Simulation summary

- hexagonal HfZrCSe [P-6m2, #187]: r2SCAN Fermi-level DOS projected onto Hf 5d orbitals (per eV per Hf atom) 0.25, Fermi-level DOS projected onto Zr 4d orbitals (per eV per Zr atom) 0.30, Fermi-level DOS projected onto C 2p orbitals (per eV per C atom) 0.027, Fermi-level DOS projected onto Se 4p orbitals (per eV per Se atom) 0.021
- Y3Cu2Sn4 [C2/m]: r2SCAN Fermi-level DOS projected onto Y 4d orbitals (per eV per Y atom) 0.48, Fermi-level DOS projected onto Cu 3d orbitals (per eV per Cu atom) 0.066, Fermi-level DOS projected onto Sn 5s orbitals (per eV per Sn atom) 0.012, Fermi-level DOS projected onto Sn 5p orbitals (per eV per Sn atom) 0.20
- tetragonal Hf<sub>2</sub>NbGe [P4/mmm, #123]: r2SCAN Fermi-level DOS projected onto Hf 5d orbitals (per eV per Hf atom) 0.76, Fermi-level DOS projected onto Nb 4d orbitals (per eV per Nb atom) 0.95, Fermi-level DOS projected onto Ge 4s orbitals (per eV per Ge atom) 0.016, Fermi-level DOS projected onto Ge 4p orbitals (per eV per Ge atom) 0.28
- trigonal Ti<sub>2</sub>Co<sub>3</sub>In [P-3m1, #164]: r2SCAN Fermi-level DOS projected onto Ti 3d orbitals (per eV per Ti atom) 0.46, Fermi-level DOS projected onto Co 3d orbitals (per eV per Co atom) 0.21, Fermi-level DOS projected onto In 5s orbitals (per eV per In atom) 0.013, Fermi-level DOS projected onto In 5p orbitals (per eV per In atom) 0.29
- orthorhombic FeGeO [Amm2, #38]: r2SCAN Fermi-level DOS projected onto Fe 3d orbitals (per eV per Fe atom) 0.45, Fermi-level DOS projected onto Ge 4s orbitals (per eV per Ge atom) 0.054, Fermi-level DOS projected onto Ge 4p orbitals (per eV per Ge atom) 0.20, Fermi-level DOS projected onto O 2p orbitals (per eV per O atom) 0.074
- tetragonal PtZn<sub>4</sub> [I4/m, #87]: r2SCAN Fermi-level DOS projected onto Pt 5d orbitals (per eV per Pt atom) 0.14, Fermi-level DOS projected onto Zn 3d orbitals (per eV per Zn atom) 0.006
- tetragonal Nb<sub>2</sub>MoSn [P4<sub>2</sub>/mmc, #131]: r2SCAN Fermi-level DOS projected onto Nb 4d orbitals (per eV per Nb atom) 0.62, Fermi-level DOS projected onto Mo 4d orbitals (per eV per Mo atom) 0.37, Fermi-level DOS projected onto Sn 5s orbitals (per eV per Sn atom) 0.014, Fermi-level DOS projected onto Sn 5p orbitals (per eV per Sn atom) 0.090
- orthorhombic PtAu<sub>4</sub> [Cmmm, #65]: r2SCAN Fermi-level DOS projected onto Pt 5d orbitals (per eV per Pt atom) 0.55, Fermi-level DOS projected onto Au 5d orbitals (per eV per Au atom) 0.10
- monoclinic Mg<sub>2</sub>Ir<sub>2</sub>Al<sub>3</sub> [C2/m, #12]: r2SCAN Fermi-level DOS projected onto Ir 5d orbitals (per eV per Ir atom) 0.41, Fermi-level DOS projected onto Al 3p orbitals (per eV per Al atom) 0.38
- Sc10Ge3Si3 [P-62m]: r2SCAN Fermi-level DOS projected onto Sc 3d orbitals (per eV per Sc atom) 0.79, Fermi-level DOS projected onto Ge 4s orbitals (per eV per Ge atom) 0.005, Fermi-level DOS projected onto Ge 4p orbitals (per eV per Ge atom) 0.067, Fermi-level DOS projected onto Si 3p orbitals (per eV per Si atom) 0.071
- tetragonal SrPd<sub>2</sub>Si<sub>2</sub> [P4/nmm, #129]: r2SCAN Fermi-level DOS projected onto Sr 4d orbitals (per eV per Sr atom) 0.44, Fermi-level DOS projected onto Pd 4d orbitals (per eV per Pd atom) 0.25, Fermi-level DOS projected onto Si 3p orbitals (per eV per Si atom) 0.50
- monoclinic Ni<sub>5</sub>IrTe<sub>12</sub> [C2/m, #12]: r2SCAN+rVV10 Fermi-level DOS projected onto Ni 3d orbitals (per eV per Ni atom) 0.43, Fermi-level DOS projected onto Ir 5d orbitals (per eV per Ir atom) 0.27, Fermi-level DOS projected onto Te 5s orbitals (per eV per Te atom) 0.015, Fermi-level DOS projected onto Te 5p orbitals (per eV per Te atom) 0.45
- tetragonal Ca<sub>2</sub>Y<sub>4</sub>Sb<sub>3</sub>N<sub>2</sub> [I4/mmm, #139]: r2SCAN+rVV10 Fermi-level DOS projected onto Ca 3d orbitals (per eV per Ca atom) 0.072, Fermi-level DOS projected onto Y 4d orbitals (per eV per Y atom) 0.53, Fermi-level DOS projected onto Sb 5s orbitals (per eV per Sb atom) 0.003, Fermi-level DOS projected onto Sb 5p orbitals (per eV per Sb atom) 0.073, Fermi-level DOS projected onto N 2p orbitals (per eV per N atom) 0.038
- hexagonal Ca<sub>3</sub>AuGa<sub>3</sub>Ge<sub>2</sub> [P-62m, #189]: r2SCAN Fermi-level DOS projected onto Ca 3d orbitals (per eV per Ca atom) 0.11, Fermi-level DOS projected onto Au 5d orbitals (per eV per Au atom) 0.074, Fermi-level DOS projected onto Ga 4s orbitals (per eV per Ga atom) 0.078, Fermi-level DOS projected onto Ga 4p orbitals (per eV per Ga atom) 0.14, Fermi-level DOS projected onto Ge 4s orbitals (per eV per Ge atom) 0.033, Fermi-level DOS projected onto Ge 4p orbitals (per eV per Ge atom) 0.16
- orthorhombic Sc<sub>6</sub>Cu<sub>2</sub>Au [Immm, #71]: r2SCAN Fermi-level DOS projected onto Sc 3d orbitals (per eV per Sc atom) 0.85, Fermi-level DOS projected onto Cu 3d orbitals (per eV per Cu atom) 0.074, Fermi-level DOS projected onto Au 5d orbitals (per eV per Au atom) 0.080
- orthorhombic LaCu<sub>6</sub>Ga<sub>6</sub> [Immm, #71]: r2SCAN Fermi-level DOS projected onto La 5d orbitals (per eV per La atom) 0.46, Fermi-level DOS projected onto La 4f orbitals (per eV per La atom) 0.075, Fermi-level DOS projected onto Cu 3d orbitals (per eV per Cu atom) 0.080, Fermi-level DOS projected onto Ga 4s orbitals (per eV per Ga atom) 0.043, Fermi-level DOS projected onto Ga 4p orbitals (per eV per Ga atom) 0.22
- Y6CoZn [I4/mmm]: r2SCAN Fermi-level DOS projected onto Y 4d orbitals (per eV per Y atom) 0.87, Fermi-level DOS projected onto Co 3d orbitals (per eV per Co atom) 0.31, Fermi-level DOS projected onto Zn 3d orbitals (per eV per Zn atom) 0.020
- orthorhombic Sr<sub>2</sub>CaAl<sub>2</sub>Ge<sub>2</sub> [Immm, #71]: r2SCAN Fermi-level DOS projected onto Sr 4d orbitals (per eV per Sr atom) 0.29, Fermi-level DOS projected onto Ca 3d orbitals (per eV per Ca atom) 0.44, Fermi-level DOS projected onto Al 3p orbitals (per eV per Al atom) 0.22, Fermi-level DOS projected onto Ge 4s orbitals (per eV per Ge atom) 0.003, Fermi-level DOS projected onto Ge 4p orbitals (per eV per Ge atom) 0.12
- monoclinic Ba<sub>6</sub>PSe<sub>2</sub>I<sub>3</sub> [C2/m, #12]: r2SCAN+rVV10 Fermi-level DOS projected onto Ba 5d orbitals (per eV per Ba atom) 0.72, Fermi-level DOS projected onto P 3p orbitals (per eV per P atom) 0.042, Fermi-level DOS projected onto Se 4p orbitals (per eV per Se atom) 0.029, Fermi-level DOS projected onto I 5p orbitals (per eV per I atom) 0.032
- hexagonal Hf<sub>6</sub>RuSn<sub>2</sub> [P-62m, #189]: r2SCAN Fermi-level DOS projected onto Hf 5d orbitals (per eV per Hf atom) 0.92, Fermi-level DOS projected onto Ru 4d orbitals (per eV per Ru atom) 0.63, Fermi-level DOS projected onto Sn 5s orbitals (per eV per Sn atom) 0.013, Fermi-level DOS projected onto Sn 5p orbitals (per eV per Sn atom) 0.16
- tetragonal Zr<sub>4</sub>NbAu<sub>3</sub> [P4/mmm, #123]: r2SCAN Fermi-level DOS projected onto Zr 4d orbitals (per eV per Zr atom) 1.17, Fermi-level DOS projected onto Nb 4d orbitals (per eV per Nb atom) 1.12, Fermi-level DOS projected onto Au 5d orbitals (per eV per Au atom) 0.14
- orthorhombic MnFe<sub>2</sub> [Cmcm, #63]: r2SCAN Fermi-level DOS projected onto Mn 3d orbitals (per eV per Mn atom) 0.17, Fermi-level DOS projected onto Fe 3d orbitals (per eV per Fe atom) 0.25
- orthorhombic Y<sub>3</sub>Au<sub>2</sub>In<sub>9</sub> [Immm, #71]: r2SCAN Fermi-level DOS projected onto Y 4d orbitals (per eV per Y atom) 0.59, Fermi-level DOS projected onto Au 5d orbitals (per eV per Au atom) 0.081, Fermi-level DOS projected onto In 5s orbitals (per eV per In atom) 0.066, Fermi-level DOS projected onto In 5p orbitals (per eV per In atom) 0.16
- tetragonal Pa<sub>2</sub>Os<sub>2</sub>In [P4/mbm, #127]: r2SCAN Fermi-level DOS projected onto Pa 6d orbitals (per eV per Pa atom) 0.51, Fermi-level DOS projected onto Pa 5f orbitals (per eV per Pa atom) 0.86, Fermi-level DOS projected onto Os 5d orbitals (per eV per Os atom) 0.35, Fermi-level DOS projected onto In 5s orbitals (per eV per In atom) 0.056, Fermi-level DOS projected onto In 5p orbitals (per eV per In atom) 0.38
- monoclinic MoMnP [P2<sub>1</sub>/m, #11]: r2SCAN Fermi-level DOS projected onto Mo 4d orbitals (per eV per Mo atom) 0.83, Fermi-level DOS projected onto Mn 3d orbitals (per eV per Mn atom) 0.69, Fermi-level DOS projected onto P 3p orbitals (per eV per P atom) 0.094
- orthorhombic Rb<sub>2</sub>Cr<sub>3</sub>As<sub>3</sub> [Amm2, #38]: r2SCAN Fermi-level DOS projected onto Cr 3d orbitals (per eV per Cr atom) 0.33, Fermi-level DOS projected onto As 4s orbitals (per eV per As atom) 0.007, Fermi-level DOS projected onto As 4p orbitals (per eV per As atom) 0.19
- triclinic Y<sub>4</sub>FeGa [P-1, #2]: r2SCAN Fermi-level DOS projected onto Y 4d orbitals (per eV per Y atom) 0.65, Fermi-level DOS projected onto Fe 3d orbitals (per eV per Fe atom) 0.47, Fermi-level DOS projected onto Ga 4s orbitals (per eV per Ga atom) 0.021, Fermi-level DOS projected onto Ga 4p orbitals (per eV per Ga atom) 0.38
- YCu4In8 [I4/mmm]: r2SCAN Fermi-level DOS projected onto Y 4d orbitals (per eV per Y atom) 0.66, Fermi-level DOS projected onto Cu 3d orbitals (per eV per Cu atom) 0.090, Fermi-level DOS projected onto In 5s orbitals (per eV per In atom) 0.13, Fermi-level DOS projected onto In 5p orbitals (per eV per In atom) 0.22
- monoclinic Lu<sub>5</sub>Ir<sub>2</sub> [C2/c, #15]: r2SCAN Fermi-level DOS projected onto Lu 5d orbitals (per eV per Lu atom) 0.80, Fermi-level DOS projected onto Lu 4f orbitals (per eV per Lu atom) 0.003, Fermi-level DOS projected onto Ir 5d orbitals (per eV per Ir atom) 0.16
- Sr2PtZn6 [P-3m1]: r2SCAN Fermi-level DOS projected onto Sr 4d orbitals (per eV per Sr atom) 0.61, Fermi-level DOS projected onto Pt 5d orbitals (per eV per Pt atom) 0.18, Fermi-level DOS projected onto Zn 3d orbitals (per eV per Zn atom) 0.007
- tetragonal Sc<sub>4</sub>ZrN<sub>4</sub> [I4/m, #87]: r2SCAN Fermi-level DOS projected onto Sc 3d orbitals (per eV per Sc atom) 0.35, Fermi-level DOS projected onto Zr 4d orbitals (per eV per Zr atom) 0.72, Fermi-level DOS projected onto N 2p orbitals (per eV per N atom) 0.048
- monoclinic CuPtS<sub>4</sub> [C2/c, #15]: r2SCAN+rVV10 Fermi-level DOS projected onto Cu 3d orbitals (per eV per Cu atom) 0.24, Fermi-level DOS projected onto Pt 5d orbitals (per eV per Pt atom) 0.12, Fermi-level DOS projected onto S 3p orbitals (per eV per S atom) 0.19